{"compound": "InVSe4", "space_group": "P2/m", "system": "[001]–[010] shear strain: +3%", "method": "LDA", "net magnetic moment μ [μB per atom]": 0.00}
{"compound": "TaTiSi", "space_group": "F-43m", "method": "GGA-PBEsol", "enthalpy of formation [eV per atom]": 0.66}